DFT results

amorphous Zn₀.₅₃In₀.₂₂Ga₀.₁₆Sn₀.₀₉O₁.₂₈ was studied in r2SCAN+rVV10 (remark: a learned potential made the glass), where its material density equals 5.98 g/cm^3.